Simulation summary

| Compound | Case | Theory | Remark | Step formation energy per length (extrapolated to an isolated step from terraces 7.8 to 15.6 Å wide) [meV/Å] |
|---|---|---|---|---|
| MoSi₂ (molybdenum disilicide) | [11̄0] step on the (110) surface, C11b structure, unreconstructed, monolayer-high step | r2SCAN+rVV10 on rescaled PBEsol geometries | this method missed its lab check; not converged with the slab's thickness or the k-mesh | 66.7 |